Task: estimate the r2SCAN on r2SCAN+rVV10 geometries result for a freestanding (111)-oriented ZrO2 thin film 6 cation layers thick, cut from the ferroelectric orthorhombic Pca2_1 phase (polar axis c, with 1 × (OH⁻ added on the positive face and H⁺ added on the negative face), doped with 1 Ti for Zr per 46 Å² cell, dopants in the outermost cation layer at the polarization's positive face) (remark: not checked against measurements).
Answer: solution energy (taking up rutile TiO2 and giving off monoclinic ZrO2) 0.099 eV per Ti

Task: estimate the r2SCAN on r2SCAN+rVV10 geometries result for a free-standing (111) slab of monoclinic (P21/c) HfO2 with 6 cation layers (bare film, 1 Hf replaced by Ti per 49 Å², dopants in the central layers) (remark: not checked against measurements).
Answer: solution energy (taking up rutile TiO2 and giving off monoclinic HfO2) 0.296 eV per Ti and magnitude of the change on doping in the vacuum-level step 0.20 eV